Computed values

When Al incorporated on the Zn sublattice in hexagonal BaPtZn (P6₃/mmc) (1 in 12) is calculated with DFT (r2SCAN), the a is 4.422 Å, the cell length c is 18.56 Å, the average distance from the dopant site to its 3 nearest neighbors is 2.468 Å and the change in average atomic volume is 0.425 %. We ran DFT (r2SCAN) on zinc-blende InAs (F-43m) and found that its a is 6.108 Å. Experiment gives it a = 6.058 Å (cubic). When ScHfRuNi (F-43m) is calculated with DFT (r2SCAN), the a is 6.374 Å. When S incorporated on the P sublattice in hexagonal CrP (chromium(III) phosphide) (P6̄m2) (25% S) is calculated with DFT (r2SCAN), the a is 3.089 Å, the cell length c is 2.952 Å, the average distance from the dopant site to its 6 nearest neighbors is 2.312 Å and the change in average atomic volume is 0.553 %. When In substituting for Hg in Cu2HgGeS2Se2 (Fmm2) (1 in 4) is calculated with DFT (r2SCAN), the a is 8.024 Å, the lattice constant b is 8.025 Å, the cell length c is 10.79 Å, the average distance from the dopant site to its 4 nearest neighbors is 2.601 Å and the change in average atomic volume is 0.862 %. We ran DFT (r2SCAN) on Sb substituting for Se in CuIn5S4Se4 (P-42m) (1 in 8) and found that its a is 5.717 Å, its cell length c is 11.46 Å, its average distance from the dopant site to its 3 nearest neighbors is 2.778 Å and its change in average atomic volume is 1.109 %. We ran DFT (r2SCAN) on triclinic NaGa₅S₉ (P1) (far pair) and found that its a is 6.544 Å, its lattice constant b is 6.553 Å, its cell length c is 18.22 Å and its shortest Na···Na pair distance d_min is 6.157 Å. When Sb incorporated on the Si sublattice (site 1 of 2) in monoclinic SnSi₃C₂Ge₂ (C2) (1 in 18) is calculated with DFT (r2SCAN), the a is 11.09 Å, the lattice constant b is 5.109 Å, the cell length c is 5.216 Å, the average distance from the dopant site to its 2 nearest neighbors is 2.191 Å and the change in average atomic volume is 1.607 %. When trigonal Y₃IrPtAgIn₃ (P3) is calculated with DFT (PBEsol), the a is 7.667 Å and the cell length c is 3.764 Å. We ran hybrid DFT (HSE06) on Pt incorporated on the Zr sublattice in scheelite zirconium orthogermanate (1 in 4) and found that its a is 4.833 Å, its cell length c is 10.74 Å, its average distance from the dopant site to its 8 nearest neighbors is 2.253 Å and its change in average atomic volume is 0.544 %. When monoclinic SnGe₃Si₃ (Cm) is calculated with DFT (r2SCAN), the a is 6.976 Å, the lattice constant b is 4.024 Å and the cell length c is 23.19 Å. We ran DFT (r2SCAN) on Zr2PtSi2Ge (Pmn21) and found that its a is 4.033 Å, its lattice constant b is 6.566 Å, its cell length c is 7.576 Å, its calculated density is 8.381 g/cm3, its mean distance to the closest neighbouring atom is 2.572 Å and its shortest interatomic distance d_min is 2.438 Å. We ran DFT (r2SCAN) on hexagonal Hf₄AlC₂Te (P6̄m2) and found that its a is 3.389 Å, its cell length c is 13.72 Å, its calculated density is 10.87 g/cm3, its mean distance to the closest neighbouring atom is 2.463 Å and its shortest interatomic distance d_min is 2.292 Å. When trigonal ZrTiSnS₆ (P3m1) is calculated with r2SCAN+D3(BJ), the a is 3.589 Å and the cell length c is 17.46 Å. We ran DFT (r2SCAN) on Te substituting for Se (site 5 of 6) in MgCdSe2 (Cm) (1 in 18) and found that its a is 15.82 Å, its lattice constant b is 4.300 Å, its cell length c is 10.21 Å, its average distance from the dopant site to its 4 nearest neighbors is 2.774 Å and its change in average atomic volume is 1.296 %. We ran DFT (r2SCAN) on tetragonal AgSn₄ (P4/nbm) and found that its a is 6.466 Å, its cell length c is 6.187 Å, its calculated density is 7.482 g/cm3, its mean distance to the closest neighbouring atom is 2.929 Å and its shortest interatomic distance d_min is 2.929 Å. When As incorporated on the P sublattice in filled skutterudite ThRu₄P₁₂ (1 in 24) is calculated with DFT (r2SCAN), the a is 8.093 Å, the average distance from the dopant site to its 4 nearest neighbors is 2.407 Å and the change in average atomic volume is 0.726 %. When Zr incorporated on the Ta sublattice in tetragonal TaW₆Mo (P4/mmm) (1 in 4) is calculated with DFT (r2SCAN), the a is 4.503 Å, the cell length c is 6.376 Å, the average distance from the dopant site to its 8 nearest neighbors is 2.793 Å and the change in average atomic volume is 0.499 %. When orthorhombic Hf₂MoZn₂ (Cmmm) is calculated with DFT (r2SCAN), the a is 3.658 Å, the lattice constant b is 14.36 Å, the cell length c is 3.368 Å, the calculated density is 10.95 g/cm3, the mean distance to the closest neighbouring atom is 2.640 Å and the shortest interatomic distance d_min is 2.379 Å. When orthorhombic Co₇Pt (Immm) is calculated with DFT (r2SCAN), the a is 5.075 Å, the lattice constant b is 5.079 Å, the cell length c is 7.188 Å, the calculated density is 10.89 g/cm3, the mean distance to the closest neighbouring atom is 2.537 Å and the average bond length from Pt to its 12 closest atoms is 2.539 Å. When Ba2CuZnO4 (P4/mmm) is calculated with DFT (r2SCAN), the a is 3.877 Å and the cell length c is 9.302 Å. We ran DFT (r2SCAN) on W incorporated on the Ta sublattice (site 3 of 3) in trigonal Ta₃Nb₅C₆Si₂ (P3m1) (16.7% W) and found that its a is 3.188 Å, its cell length c is 22.65 Å, its average distance from the dopant site to its 3 nearest neighbors is 2.153 Å and its change in average atomic volume is -0.409 %. We ran DFT (r2SCAN) on S incorporated on the Se sublattice (site 1 of 4) in rhombohedral Zn₃Ga₂Se₆ (R3) (1 in 18) and found that its a is 6.844 Å, its cell length c is 19.30 Å, its average distance from the dopant site to its 4 nearest neighbors is 2.374 Å and its change in average atomic volume is -1.004 %. We ran DFT (r2SCAN) on Au incorporated on the Ag sublattice in hexagonal AgAlO₂ (silver aluminium oxide) (P6₃/mmc) (1 in 8) and found that its a is 2.882 Å, its cell length c is 12.26 Å, its average distance from the dopant site to its 2 nearest neighbors is 2.070 Å and its change in average atomic volume is 0.156 %.